DFT results

Q: What does HSE06 give for the manganese cadmium nitride Mn3CdN (Pm-3m, cubic) (remark: not the ground state)?
A: The bulk modulus is 97 GPa.